Simulation summary

| formula | system | method | remark | result |
|---|---|---|---|---|
| a free-standing (110) film of 6 cation layers cut from tetragonal (P42/nmc) HfO2 | indexed on a 3.6 × 3.6 × 5.2 Å cell, at +1.5% biaxial strain, bare, held to its symmetry | r²SCAN+rVV10 | not checked against measurements; keeps its phase only while its symmetry is held; the k-mesh can miss a band edge | E_vac − E_VBM averaged over both surfaces 7.29 eV; electron affinity E_vac − EC (avg. of both sides) 3.52 eV; calculated energy gap (counting any surface states) 3.76 eV |
| substrate-free Hf₀.₅Zr₀.₅O₂ film 8 cation layers thick, cut parallel to the (110) plane of the monoclinic P21/c crystal | alternating Hf/Zr planes, (1×2) surface cell, no adsorbates | r²SCAN+rVV10 | the same calculation in HSE06 missed its lab check; the k-mesh can miss a band edge | ionisation energy I from bulk Ev at the face with higher E_vac 6.16 eV; IE from the bulk valence band edge (lower-E_vac face) 6.11 eV |
| isolated slab with 6 metal-atom layers built from bulk ferroelectric Pca21 ZrO₂ in the (010) orientation | c as the polar axis, uptake of 1 NH₃ per surface in a 27 Å² cell | one-shot HSE06 on r²SCAN+rVV10 orbitals and geometries | this method missed its lab check; sensitive to the arrangement of H; the k-mesh can miss a band edge | ionisation potential from the bulk valence band maximum averaged over the two faces 6.42 eV |